Calculated properties

Pt2Rh3Al5 in P4/mmm; hybrid DFT (HSE06) (remark: doubtful: it includes the strain energy of another functional's geometry); ΔHf -1.2 eV/atom
rhombohedral LaNiCuGa in R3m, +3% [1-100] uniaxial strain, lateral dimensions fixed; DFT (PBEsol); lowest optical-branch frequency at the BZ center (negative for an imaginary mode) 81.66 cm⁻¹
tetragonal W5TaAl2 in P-4m2; PET-OMAD-S (machine-learned potential); lowest optical-branch frequency at the BZ center (negative for an imaginary mode) 103.7 cm⁻¹
monoclinic W3Ni2 in C2/m; DFT (PBEsol); lowest optical-branch frequency at the BZ center (negative for an imaginary mode) 97.44 cm⁻¹
hexagonal Ca3AlAsO3 in P6_3/mmc; DFT (PBEsol) (remark: without LO-TO splitting); highest optical phonon frequency at Γ 960 cm⁻¹
trigonal InAl5N6 in P31m; hybrid DFT (HSE06); calculated band gap 4.4 eV
Na2Li2CaP2 in R-3m, -0.8% uniaxial strain along [1-100]; DFT-LDA; E(ε) − E(0) 0.339 meV/atom; uniaxial normal stress (compression negative) -0.717 GPa
monoclinic LuHfPd2 in Pm; MACE-MPA-0 (machine-learned potential); volume per atom 20 Å^3/atom
rhombohedral Li4CaAs2 in R-3m; r²SCANh; calculated band gap 1.8 eV
MgCd2ZnS4 in Pm; r²SCAN+D4 (remark: without LO-TO splitting); highest optical phonon frequency at Γ 344 cm⁻¹
hexagonal YHfN in P-6m2; DFT-LDA; ΔHf -1.3 eV/atom
monoclinic CaSrSb2As2 in Pm, in the BaSrSb2As2 lattice; DFT (r2SCAN) (remark: doubtful); density of states within about 0.2 eV of the Fermi energy 0.253 states/eV per atom
trigonal MgZn7SSe7 in P3m1; r²SCAN+rVV10; volume per atom 22 Å^3/atom
tetragonal CsRb3Se2 in P-4m2; Hartree-Fock; volume per atom 51 Å^3/atom
hexagonal YCdSi in P-62m; DFT (r2SCAN); density of states within about 0.2 eV of the Fermi energy 0.728 states/eV per atom
rhombohedral Pt3S2 in R32; MACE-MPA-0 (machine-learned potential); ΔHf 0.0 eV/atom